Calculated properties

Within MACE-MPA-0 (machine-learned potential), Nb₃Cr₃C₂N₄ (space group P3m1) (remark: without LO-TO splitting) is found to have a highest Γ-point phonon frequency of 579 1/cm.

Within PET-MAD-S 1.6+D3(BJ) (machine-learned potential), RbTlSc2S4 (space group P-6m2) (remark: without LO-TO splitting) is found to have a highest Γ-point phonon frequency of 370 1/cm.

Ca2SnN2 (space group C2/m) was studied in HSE06, where its lowest optical phonon frequency at Γ (imaginary shown as negative) equals -167.5 1/cm.

Ta4Nb3W (space group P4/mmm) (-0.8% uniaxial strain along [100]) was studied in PBEsol, where its electronic density of states near the Fermi level (within about 0.2 eV) equals 1.221 states/eV per atom, its strain energy per atom equals 0.777 meV atom⁻¹ and its σ_uniaxial (tensile > 0) equals -1.480 GPa.

ScGa2AlN4 (space group Pmm2) was studied in MVS, where its strong-absorption edge at α = 10 × 10⁴ cm⁻¹ equals 4.238 eV, its reflectivity R(λ = 589 nm) equals 16.31 %, its refractive index at 589 nm equals 2.355, its Im(ñ) at 589 nm equals 0.000, its refractive index at 193 nm equals 2.770 and its Im(ñ) at 193 nm equals 1.654.

Al2Te2ClBr (space group Cm) was studied in rVV10, where its ΔH_f equals -0.9 eV/atom.

C₃H₅N₅ (space group P2₁/c) (at a pressure of 1 GPa) was studied in PET-OMat-S+D3(BJ) (machine-learned potential), where its lowest optical phonon frequency at Γ (imaginary shown as negative) equals 50.88 1/cm.

Within WC, TiNi2Al5 (space group I4/mmm) is found to have an electronic density of states near the Fermi level (within about 0.2 eV) of 0.308 states/eV per atom.